free-standing (001)-cut slab of Pbca TiO2 (brookite) containing 6 layers of metal atoms, orientation referred to a 9.2 Å × 5.4 Å × 5.1 Å cell, in-plane strain εxx = εyy = +2%, uncovered faces; r2SCAN+rVV10 (remark: not checked against measurements); avg. cation Bader charge, cation layer no. 1 from surface, avg. of both faces: 2.25 e; avg. cation Bader charge, cation layer no. 2 from surface, avg. of both faces: 2.33 e; avg. cation Bader charge, cation layer no. 3 from surface, avg. of both faces: 2.34 e
free-standing (110) slab of polar orthorhombic (Pca21) ZrO2 with 8 cation layers, polar axis: c, adsorbed HCl: 1 per face, cell area: 37 Å²; r2SCAN+rVV10 (remark: not checked against measurements); avg. cation Bader charge, cation layer no. 1 from surface, avg. of both faces: 2.64 e; avg. cation Bader charge, cation layer no. 2 from surface, avg. of both faces: 2.68 e; avg. cation Bader charge, cation layer no. 3 from surface, avg. of both faces: 2.68 e; avg. cation Bader charge, cation layer no. 4 from surface, avg. of both faces: 2.68 e
free-standing (011) slab of polar orthorhombic (Pca21) HfO2 with 6 cation layers, P along c, 1 F⁻ adsorbed on the P+ surface and 1 F substituting for O on the P− surface per 37 Å²; r2SCAN+rVV10 (remark: not checked against measurements); mean cation Bader charge QB in cation layer 1 from the positively polarised surface: 2.63 e; mean cation Bader charge QB in cation layer 2 from the positively polarised surface: 2.64 e; mean cation Bader charge QB in cation layer 3 from the positively polarised surface: 2.66 e; mean cation Bader charge QB in cation layer 4 from the positively polarised surface: 2.65 e; mean cation Bader charge QB in cation layer 5 from the positively polarised surface: 2.68 e; mean cation Bader charge QB in cation layer 6 from the positively polarised surface: 2.61 e
T-phase (P42/nmc) Hf0.5Zr0.5O2 (110) film with 6 layers of metal ions and vacuum on both sides, cations ordered in alternating Hf and Zr planes, 3 H2O added to each face of the 26 Å² surface cell, Miller indices for a 3.6 × 3.6 × 5.2 Å cell; r2SCAN+rVV10 (remark: not checked against measurements; some molecules are loosely bound and turn easily; sensitive to the arrangement of H); mean QTAIM charge of the cations in cation plane 1 from the surface with the higher vacuum level: 2.71 e; mean QTAIM charge of the cations in cation plane 2 from the surface with the higher vacuum level: 2.67 e; mean QTAIM charge of the cations in cation plane 3 from the surface with the higher vacuum level: 2.68 e; mean QTAIM charge of the cations in cation plane 4 from the surface with the higher vacuum level: 2.68 e; mean QTAIM charge of the cations in cation plane 5 from the surface with the higher vacuum level: 2.67 e; mean QTAIM charge of the cations in cation plane 6 from the surface with the higher vacuum level: 2.71 e
free-standing wz-GaN(11-20) (bulk space group P6_3mc, thickness of 10 cation layers), bare slab, in-plane cell relaxed, areas from the unrelaxed cell; r2SCAN+rVV10 (remark: not checked against measurements); avg. cation Bader charge, cation layer no. 1 from surface, avg. of both faces: 1.52 e; avg. cation Bader charge, cation layer no. 2 from surface, avg. of both faces: 1.62 e; avg. cation Bader charge, cation layer no. 3 from surface, avg. of both faces: 1.61 e; avg. cation Bader charge, cation layer no. 4 from surface, avg. of both faces: 1.62 e; avg. cation Bader charge, cation layer no. 5 from surface, avg. of both faces: 1.62 e